- Pb5SnS5Te (P3m1), -0.5% equibiaxial strain in (0001): r2SCAN+rVV10 energy relative to the unstrained cell 0.348 meV/atom, mean in-plane stress, positive in tension -0.349 GPa
- MgAg2TeSe4 (Imma), +0.5% equibiaxial strain in (010): SevenNet-0 (machine-learned potential) energy relative to the unstrained cell 0.202 meV/atom, mean in-plane stress, positive in tension 0.278 GPa
- La2CoSiGe (Cm), uniaxially strained by -2.4% along [100], zero transverse strain: PET-OMat-S (machine-learned potential) energy relative to the unstrained cell 4.892 meV/atom, uniaxial stress, positive in tension -2.914 GPa
- Ga2Al2NP3 (P3m1), +1.5% uniaxial strain along [0001]: MACE-MPA-0 (machine-learned potential) energy relative to the unstrained cell 2.094 meV/atom, uniaxial stress, positive in tension 2.449 GPa
- Ru3Ga2B2 (Cmmm), uniaxial strain ∥ [001]: +3.6%: PET-OMAD-S (machine-learned potential) energy relative to the unstrained cell 8.520 meV/atom, uniaxial stress, positive in tension 5.136 GPa
- calcium titanate-type magnesium aluminium oxide, +1.2% equibiaxial strain in (001): rigid-ion Morse (force field) energy relative to the unstrained cell 3.441 meV/atom, mean in-plane stress, positive in tension 5.285 GPa
- Cs4CdZnGe2 (C2/m), +3% biaxial strain in the (001) plane: PET-OMAD-S (machine-learned potential) energy relative to the unstrained cell 4.949 meV/atom, mean in-plane stress, positive in tension 0.625 GPa
- FeCo3Ni4 (Immm), -0.8% equibiaxial strain in (100): MACE-MPA-0 (machine-learned potential) energy relative to the unstrained cell 1.146 meV/atom, mean in-plane stress, positive in tension -2.128 GPa
- CoIn8 (P-62m), -0.75% equibiaxial strain in (0001): DFT-PBEsol (remark: doubtful) energy relative to the unstrained cell 0.556 meV/atom
- PbSnSeTe (Pmm2), (001) biaxial strain, ε∥ = +2.4%, ε⊥ = 0: PET-MAD-S 1.6 (machine-learned potential) energy relative to the unstrained cell 9.892 meV/atom, mean in-plane stress, positive in tension 1.987 GPa
- BaAg2SiO3Se (Cmm2), +2% equibiaxial strain in (100): DFT-PBEsol energy relative to the unstrained cell 3.592 meV/atom, mean in-plane stress, positive in tension 1.598 GPa
- Sn2Si5C (I-4), +3.6% biaxial strain in the (001) plane: vdW-DF-cx energy relative to the unstrained cell 20.08 meV/atom, mean in-plane stress, positive in tension 3.945 GPa
- D0a MoNi3, +2.4% equibiaxial strain in (001): MACE-MPA-0 (machine-learned potential) energy relative to the unstrained cell 16.35 meV/atom, mean in-plane stress, positive in tension 8.810 GPa
- Hf3Ru4Zn (R-3m), +1% equibiaxial strain in (0001): SevenNet-0 (machine-learned potential) energy relative to the unstrained cell 1.708 meV/atom, mean in-plane stress, positive in tension 1.696 GPa
- TaNbAs2 (Imm2), +2.4% biaxial strain in the (001) plane, other dimensions held: DFT-PBEsol energy relative to the unstrained cell 26.08 meV/atom, mean in-plane stress, positive in tension 9.874 GPa
- Mg4TiSnO8 (P-1), -0.5% equibiaxial strain in (001): DFT-PBEsol energy relative to the unstrained cell 0.587 meV/atom, mean in-plane stress, positive in tension -1.304 GPa
- ruthenium tetraoxide (C2/c), (001) biaxial strain, ε∥ = +2%, ε⊥ = 0: rev-vdW-DF2 energy relative to the unstrained cell 0.105 meV/atom, mean in-plane stress, positive in tension 0.477 GPa
- kesterite-type copper zinc tin sulphide, uniaxial strain ∥ [110]: -1.2%: MACE-MPA-0+D3(BJ) (machine-learned potential) energy relative to the unstrained cell 0.625 meV/atom, uniaxial stress, positive in tension -0.854 GPa
- UCd2O5 (C2/c), +2% equibiaxial strain in (001): PET-MAD-S 1.6 (machine-learned potential) energy relative to the unstrained cell 4.076 meV/atom, mean in-plane stress, positive in tension 2.331 GPa
- Pt2In3 (P-3m1), -4.5% uniaxial strain along [0001]: vdW-DF-cx (remark: doubtful) energy relative to the unstrained cell 20.03 meV/atom
- MgZn2O3 (I-4m2), +2% equibiaxial strain in (110): DFT-PBEsol energy relative to the unstrained cell 2.604 meV/atom, mean in-plane stress, positive in tension 1.767 GPa
- V5S4 (I4/m), +2.4% biaxial strain in the (100) plane: MACE-MPA-0 (machine-learned potential) energy relative to the unstrained cell 8.468 meV/atom, mean in-plane stress, positive in tension 3.845 GPa
- Ga2B5N6P (R3m), +2% equibiaxial strain in (0001): MACE-MPA-0 (machine-learned potential) energy relative to the unstrained cell 9.047 meV/atom, mean in-plane stress, positive in tension 8.838 GPa
- Ag5Au2 (I4/mmm), -2% biaxial strain in the (100) plane: DFT-PBEsol (remark: doubtful) energy relative to the unstrained cell 9.351 meV/atom